DFT results

amorphous SiOCN with 11% H (modelled as Si40O40N18C10H14), reaction Si-C + H2O → Si-OH + H-C of one molecule with one Si-C bond, mean over 3 typical bonds / r2SCAN+rVV10 (remark: this method missed its lab check on reaction energies; the glass is a bond-switching model) / reaction energy relative to the gas-phase molecule and the pristine glass (negative = exothermic) -0.16 eV
hydrogen loss from adsorbed CH4 (CH4* → CH3* + H*) on the Ni/Si-terminated NiSi(010) slab with bulk axes b < a < c / optB88-vdW//rev-vdW-DF2 (remark: not checked against measurements) / energy change of the surface reaction, each species adsorbed on its own -0.53 eV
hydroxylated hexagonal La2O3(0001) surface with 10.0 OH/nm², reaction O-H* + MoO2Cl2 → O-MoO2Cl* + HCl (first ligand exchange), 1.20 nm² cell / rev-vdW-DF2//r2SCAN+rVV10 (remark: not checked against measurements) / energy change on going from the separated reactants to the separated products -1.26 eV / reaction energy ΔE, separated reactants → separated products, at the most favorable site found -1.46 eV / reaction energy ΔE, separated reactants → adsorbed products (before desorption) -1.54 eV / E_des of the gaseous product 0.29 eV
pristine TiN(100), reaction [C5H7O2]* + WCl5 → Cl* + [C5H7O2]WCl4* at a full inhibitor layer of acetylacetone (enol) (bound by Hacac → C5H7O2* + ½ H2; 3.4 per nm²), 1.78 nm² cell / optB88-vdW//r2SCAN+rVV10 (remark: not checked against measurements; other bonds change too) / reaction energy from the separated reactants to the adsorbed products -1.19 eV
the reaction CF3* → CF2* + F* on Ir(111) / optB88-vdW//rev-vdW-DF2 (remark: not checked against measurements) / energy change of the surface reaction, each species adsorbed on its own 0.14 eV
reaction Ti(N(CH3)2)4* + H* → Ti(N(CH3)2)3* + HN(CH3)2* on Si-terminated C49-TiSi2(021) (axes a < c < b) / r2SCAN+rVV10//rev-vdW-DF2 (remark: this method puts whole depositions too far uphill) / energy change of the surface reaction, each species adsorbed on its own -0.66 eV
bare W(110), reaction [C2H3O2]* + AlMe2(OiPr) → Me* + [C2H3O2]AlMe(OiPr)* (AlMe2(OiPr) = isopropoxodimethylaluminium) at a full inhibitor layer of acetic acid (bound by AcOH → C2H3O2* + ½ H2; 7.4 per nm²), 1.48 nm² cell / optB88-vdW//r2SCAN+rVV10 (remark: not checked against measurements) / reaction energy from the separated reactants to the adsorbed products 0.36 eV
reaction Ru(chd)(CO)3* + O* → Ru(cyclo[CH2CHCHCHCHCH])(CO)3* + OH* on Ru(10-11), chd: 1,3-cyclohexadiene / optB88-vdW//rev-vdW-DF2 (remark: this method puts whole depositions too far uphill) / energy change of the surface reaction, each species adsorbed on its own 0.10 eV
hydrogenated amorphous silicon carbonitride (SiCN:H) with 39% H (modelled as Si36N22C28H54), reaction Si-H + H2 → Si-H + H2 of one molecule with one Si-H bond, at one 1.48 Å bond picked for a low transition state, with the attacked Si bonded to 1 H and 3 C, and the leaving H to 1 Si / r2SCAN+rVV10 (remark: this method missed its lab check on reaction energies; the glass is a bond-switching model; an exchange, so it measures only a rearrangement of the glass) / reaction energy E_rxn (w.r.t. the isolated molecule and bare glass, by-product outgassed, negative if downhill) 0.00 eV
SiOCH, modeled as methylated amorphous SiO2 with 2.8 Si-CH3 and 1.4 OH per nm², reaction O-H* + MoOF4 → O-MoOF3* + HF, 1.45 nm² cell / ωB97M-V//r2SCAN+rVV10 (remark: not checked against measurements; one patch of a glass that a learned potential made; the slab may have a lower form) / reaction energy from the separated reactants to the adsorbed products -0.56 eV / ΔEr for non-interacting reactants going to non-interacting products -0.06 eV / product desorption energy 0.51 eV
the reaction Mo(N(CH3)2)4* + O* → Mo(CH3NCH2)(N(CH3)2)3* + OH* on Mo(321) / RPBE//rev-vdW-DF2 (remark: this method puts whole depositions too far uphill) / energy change of the surface reaction, each species adsorbed on its own -0.51 eV
reaction TiHCpCl2* → TiCpCl2* + H* on Al-terminated Al3Ti(110) / r2SCAN+rVV10//rev-vdW-DF2 (remark: this method puts whole depositions too far uphill; may include the slab's own magnetism) / energy change of the surface reaction, each species adsorbed on its own 0.09 eV
otherwise H-covered Si(001)-2×1 with rebonded SB steps, reaction SiH2(g) → SiH2* (addition to dangling bonds; the Si atom bridges the two sites) at two neighbouring rebonded atoms at a step's foot (bare Si and bare Si), 4.73 nm² cell / HSE06-D3(BJ)//r2SCAN+rVV10 (remark: not checked against measurements; a structure isn't fully relaxed) / reaction energy with the separated reactants as the zero of energy, to the product -4.12 eV
CH3CH2OH* → CH2CH2OH* + H* on Rh(111) precovered with 9.9 CO/nm², 1.01 nm² cell / optB88-vdW//rev-vdW-DF2 (remark: not checked against measurements) / energy change of the surface reaction, each species adsorbed on its own 0.69 eV
reaction Al(EtCp)Cl2* → AlCl2* + (EtCp)* on Al/Ir-terminated IrAl(110) / optB88-vdW//rev-vdW-DF2 (remark: this method puts whole depositions too far uphill) / energy change of the surface reaction, each species adsorbed on its own -0.08 eV
CHNH2(a) → CNH2(a) + H(a) on the Co(0001) facet / RPBE//rev-vdW-DF2 (remark: not checked against measurements) / energy change of the surface reaction, each species adsorbed on its own -0.69 eV
amorphous TiO2 surface bearing 4.1 OH groups per nm², reaction O-H* + MoCl5 → O-MoCl4* + HCl at a full inhibitor layer of 3-hexyne (bound by hexyne + H* → C6H11*; 2.7 per nm²), 1.46 nm² cell / optB88-vdW//r2SCAN+rVV10 (remark: not checked against measurements; one patch of a glass that a learned potential made) / ΔEr for non-interacting reactants going to non-interacting products -1.05 eV
the reaction Ni(dmap)2* → Ni(CH3N(CH3)CH2C(CH3)O)(dmap)* + H* on Ni-terminated δ-Ni2Si(100) (axes b < a < c), dmap: 1-dimethylamino-2-propoxide / optB88-vdW//rev-vdW-DF2 (remark: this method puts whole depositions too far uphill) / energy change of the surface reaction, each species adsorbed on its own -0.43 eV
a-Si3N4 with 4.3 F/nm² and 4.3 NH/nm², reaction N-H* + RuO4 → N-RuO3(OH)*, 1.16 nm² cell / rev-vdW-DF2//r2SCAN+rVV10 (remark: not checked against measurements; a structure isn't fully relaxed; its edge-sharing tetrahedra may be unusually reactive; one patch of a glass that a learned potential made; the slab has a lower form) / reaction energy from the separated reactants to the adsorbed products 0.64 eV
amorphous Al2O3 with 7.2 OH per nm², reaction O-H* + Mo(NMe2)4 → O-Mo(NMe2)3* + HNMe2 (Mo(NMe2)4 = tetrakis(dimethylamido)molybdenum) at a full inhibitor layer of bis(dimethylamino)dimethylsilane (bound by SiMe2(NMe2)2 + H* → SiC4H12N* + C2H7N; 1.8 per nm²), 1.11 nm² cell / optB88-vdW//r2SCAN+rVV10 (remark: not checked against measurements; one patch of a glass that a learned potential made; the slab has a lower form) / ΔEr for non-interacting reactants going to non-interacting products 0.27 eV
the reaction CFCO* → CCO* + F* on Cu(111) / RPBE//rev-vdW-DF2 (remark: not checked against measurements) / energy change of the surface reaction, each species adsorbed on its own -1.52 eV
otherwise clean AlN(11-20), reaction OH* → O* + H* (decomposition of an adsorbed fragment; the group's H moves to a surface N atom that is three or more bonds from its site, and its O atom bonds to a surface Al atom that is two bonds from its site) at two bonded surface atoms (Al-OH and N-H), 1.07 nm² cell / HSE06-D3(BJ)//r2SCAN+rVV10 (remark: not checked against measurements) / reaction energy 1.25 eV
clean platinum (111) surface, reaction Mo(NtBu)2(NMe2)2 → Mo(NtBu)2(NMe2)* + NMe2* (Mo(NtBu)2(NMe2)2 = bis(tert-butylimido)bis(dimethylamido)molybdenum), 1.07 nm² cell / r2SCAN+rVV10 (remark: not checked against measurements; its electronic state is in doubt) / adsorbed-product state energy with respect to the isolated reactants (with annealing of the surface) -4.05 eV
the reaction CH2NH* → CHNH* + H* on Al-terminated θ-CuAl2(001) / optB88-vdW//rev-vdW-DF2 (remark: not checked against measurements) / energy change of the surface reaction, each species adsorbed on its own 0.82 eV
dissociation of SiF2CH3* into SiFCH3* and F* on Si-terminated hexagonal MoSi2(10-11) / r2SCAN+rVV10//rev-vdW-DF2 (remark: not checked against measurements) / energy change of the surface reaction, each species adsorbed on its own -0.20 eV
elementary step RuH* + H* → Ru* + H2* on RuAl(100) with Al termination / rev-vdW-DF2 (remark: this method puts whole depositions too far uphill) / energy change of the surface reaction, each species adsorbed on its own 0.58 eV
amorphous Ta2O5 surface bearing 4.7 OH groups per nm², reaction O-H* + Ru(EtCp)(dmpd) → O-Ru(dmpd)* + EtCpH (Ru(EtCp)(dmpd) = (2,4-dimethylpentadienyl)(ethylcyclopentadienyl)ruthenium), 1.27 nm² cell / rev-vdW-DF2//r2SCAN+rVV10 (remark: not checked against measurements; one patch of a glass that a learned potential made; the slab has a lower form) / reaction energy from the separated reactants to the adsorbed products -0.61 eV / ΔEr for non-interacting reactants going to non-interacting products 1.40 eV / product desorption energy 2.01 eV
amorphous HfO2 surface bearing 6.7 OH groups per nm², reaction OH* + BuSH → SBu* + H2O (BuSH = butanethiol), 1.19 nm² cell / optB88-vdW//r2SCAN+rVV10 (remark: not checked against measurements; one patch of a glass that a learned potential made) / reaction energy from the separated reactants to the adsorbed products -0.63 eV / ΔEr for non-interacting reactants going to non-interacting products 0.79 eV / product desorption energy 1.42 eV
dissociation of SiI2OC(CH3)(CHC(CH3)(O))* into SiIOC(CH3)(CHC(CH3)(O))* and I* on Si-terminated PtSi(011) (lattice parameters b < a < c) / optB88-vdW//rev-vdW-DF2 (remark: not checked against measurements) / energy change of the surface reaction, each species adsorbed on its own -0.39 eV
splitting of Ti(C2H5)F3* into TiF3* and C2H5* on Al-terminated γ-TiAl(110) / rev-vdW-DF2 (remark: this method puts whole depositions too far uphill) / energy change of the surface reaction, each species adsorbed on its own 0.66 eV
the reaction HCHO* → HCO* + H* on Hf/N-terminated HfN(100) / optB88-vdW//rev-vdW-DF2 (remark: not checked against measurements; the program warned about an electronic state) / energy change of the surface reaction, each species adsorbed on its own 0.52 eV
dissociation of adsorbed SiH3I into adsorbed SiH3 and I on the Co/Si-terminated CoSi(100) surface / optB88-vdW//rev-vdW-DF2 (remark: not checked against measurements) / energy change of the surface reaction, each species adsorbed on its own -0.01 eV